Computed values

* W₂AlNi in Pmm2, on the lattice of W2IrNi: optB88-vdW density of states within about 0.2 eV of the Fermi level 0.892 states/eV per atom, mean Fermi velocity 2.697 10⁵ m/s
* MoRhP in P-62m: DFT-LDA density of states within about 0.2 eV of the Fermi level 0.464 states/eV per atom
* 4H-Cu: r2SCAN+rVV10 density of states within about 0.2 eV of the Fermi level 0.297 states/eV per atom, mean Fermi velocity 10.68 10⁵ m/s
* Mg₂GaSi in Amm2, -0.75% uniaxial strain along [100]: r2SCAN+SOC density of states within about 0.2 eV of the Fermi level 0.164 states/eV per atom, mean Fermi velocity 9.951 10⁵ m/s, energy relative to the unstrained cell 0.426 meV/atom, uniaxial stress, positive in tension -0.964 GPa
* WAl₃ in Pmm2: r²SCAN density of states within about 0.2 eV of the Fermi level 0.313 states/eV per atom, mean Fermi velocity 5.641 10⁵ m/s, Drude plasma energy (mean over directions) 4.561 eV, resistivity times mean free path, ρλ (mean over directions) 16.14 10⁻¹⁶ Ω m²
* ScMo₅ in C2/m: DFT-LDA density of states within about 0.2 eV of the Fermi level 0.699 states/eV per atom
* CmPd₂ in Fd3̄m: DFT-LDA (remark: not the ground state) density of states within about 0.2 eV of the Fermi level 0.501 states/eV per atom, spin polarisation near the Fermi level -20.65 %, largest spin moment on one atom 6.600 μB
* TaNbGe₃As in Cm: r²SCAN density of states within about 0.2 eV of the Fermi level 0.523 states/eV per atom
* ordered Zr₀.₅Ti₀.₅Te₂ in C2/m, at 2 GPa: LDA (VWN) density of states within about 0.2 eV of the Fermi level 0.406 states/eV per atom
* PtNi₂Si₄ in R3̄m, at 3 GPa: optB88-vdW density of states within about 0.2 eV of the Fermi level 0.280 states/eV per atom
* BaAu4ZnIn in I-4m2: r²SCAN density of states within about 0.2 eV of the Fermi level 0.344 states/eV per atom
* CaLuRh₂ in P4/mmm: HSE03+SOC (remark: doubtful) density of states within about 0.2 eV of the Fermi level 0.325 states/eV per atom, mean Fermi velocity 6.749 10⁵ m/s